Computed values

## Sn3C2Ge in I-4m2, +1.5% uniaxial strain along [110]
r²SCAN+D3(BJ) results
remark: doubtful
density of states within about 0.2 eV of the Fermi level: 0.064 states/eV per atom

## TiZrHfN3 in P3m1
LDA results
density of states within about 0.2 eV of the Fermi level: 0.346 states/eV per atom

## NiBaS2 in P4/nmm
PBE results
density of states within about 0.2 eV of the Fermi level: 0.499 states/eV per atom

## InB2N2Sb in P3m1
r²SCAN+rVV10 results
density of states within about 0.2 eV of the Fermi level: 0.122 states/eV per atom

## B2 MgSc in Pm-3m
LDA results
density of states within about 0.2 eV of the Fermi level: 1.268 states/eV per atom
mean Fermi velocity: 2.889 10⁵ m/s

## NbMoN2 in P-6m2
PBEsol results
density of states within about 0.2 eV of the Fermi level: 0.435 states/eV per atom
mean Fermi velocity: 4.973 10⁵ m/s
shear modulus (Hill average): 196.9 GPa
Young's modulus (Hill average): 498.8 GPa
elastic constant C11: 612.5 GPa
elastic constant C12: 190.4 GPa

## rock-salt VC in Fm-3m
r2SCAN results
density of states within about 0.2 eV of the Fermi level: 0.542 states/eV per atom
mean Fermi velocity: 4.869 10⁵ m/s

## A15 V3Si in Pm-3n, +3% biaxial strain in the (001) plane
r²SCAN+rVV10 results
density of states within about 0.2 eV of the Fermi level: 1.121 states/eV per atom

## NiCoNb2 in Pmmm
LDA results
density of states within about 0.2 eV of the Fermi level: 1.071 states/eV per atom
mean Fermi velocity: 3.663 10⁵ m/s

## CuAgLi in Imma
PBEsol results
density of states within about 0.2 eV of the Fermi level: 0.299 states/eV per atom
shear modulus (Hill average): 36.23 GPa
Young's modulus (Hill average): 94.23 GPa
Poisson's ratio (Hill average): 0.300
longitudinal speed of sound in a polycrystal: 4.507 km/s
transverse speed of sound in a polycrystal: 2.408 km/s

## CuO in P4/nmm
LDA results
density of states within about 0.2 eV of the Fermi level: 0.509 states/eV per atom
mean Fermi velocity: 4.705 10⁵ m/s

## CaCoNiAs2 in I-4m2
r2SCAN results
density of states within about 0.2 eV of the Fermi level: 0.418 states/eV per atom
spin polarisation near the Fermi level: -21.06 %
largest spin moment on one atom: 1.284 μB

## 1T-TaSe2 in P-3m1, -2.25% biaxial strain in the (0001) plane, other dimensions held
r²SCAN+rVV10 results
density of states within about 0.2 eV of the Fermi level: 0.454 states/eV per atom
mean Fermi velocity: 5.903 10⁵ m/s
energy relative to the unstrained cell: 13.35 meV/atom
mean in-plane stress, positive in tension: -4.290 GPa

## B2 CoSi
PW91 results
density of states within about 0.2 eV of the Fermi level: 0.815 states/eV per atom
spin polarisation near the Fermi level: -57.39 %
largest spin moment on one atom: 0.624 μB

## GaP in P63/mmc
PBE+D4 results
density of states within about 0.2 eV of the Fermi level: 0.358 states/eV per atom
energy relative to the zinc blende structure: 389.1 meV/atom

## NbVCB in R3m
PBE results
remark: doubtful: the average over energy may be far from the value at the Fermi level itself, and can even change the other way
density of states within about 0.2 eV of the Fermi level: 0.490 states/eV per atom

## PbSi4CGe4 in R3m
LDA+SOC results
density of states within about 0.2 eV of the Fermi level: 0.232 states/eV per atom

## MoTi in Pm-3m
r2SCAN results
density of states within about 0.2 eV of the Fermi level: 1.715 states/eV per atom
mean Fermi velocity: 4.267 10⁵ m/s
energy relative to the Pmm2 structure: 71.54 meV/atom

## SnZn2Hg in F-43m, on the lattice of HgZn2Pb
LDA results
density of states within about 0.2 eV of the Fermi level: 0.391 states/eV per atom
mean Fermi velocity: 11.23 10⁵ m/s

## B1 InAs
LDA (VWN) results
density of states within about 0.2 eV of the Fermi level: 0.570 states/eV per atom
mean Fermi velocity: 8.599 10⁵ m/s

## PtPdSe2 in R3m
rev-vdW-DF2 results
density of states within about 0.2 eV of the Fermi level: 0.554 states/eV per atom
mean Fermi velocity: 6.328 10⁵ m/s

## NiCoMo2 in P2/m, on the lattice of Fe2CoNi
WC results
density of states within about 0.2 eV of the Fermi level: 1.076 states/eV per atom
mean Fermi velocity: 3.009 10⁵ m/s

## Fe2Co3Ni3 in Fmmm
PBEsol results
density of states within about 0.2 eV of the Fermi level: 0.836 states/eV per atom
spin polarisation near the Fermi level: -59.21 %
largest spin moment on one atom: 2.654 μB

## BAlPSb in R3m, at 4 GPa
RPBE+SOC results
density of states within about 0.2 eV of the Fermi level: 0.305 states/eV per atom
mean Fermi velocity: 9.412 10⁵ m/s